First-principles data

Q: What does r²SCAN give for C14H14N2O4Zn [P-1]?
A: The band gap E<sub>g</sub> neglecting spin-orbit coupling (r2SCAN) is 2.51 eV.